Calculated properties

Zn<sub>2</sub>TiMoN<sub>4</sub> [R-3m] by r²SCAN => formation enthalpy -0.67 eV/atom
Ca<sub>4</sub>HfSi<sub>4</sub>O<sub>14</sub>·5H<sub>2</sub>O [P1] by r²SCANh => formation enthalpy -2.42 eV/atom
LaVF7 [P-1] by r²SCAN+U+rVV10 => formation enthalpy -3.66 eV/atom
Ni<sub>4</sub>Pd<sub>4</sub>Cu [I4/mmm] by r²SCAN => formation enthalpy -0.01 eV/atom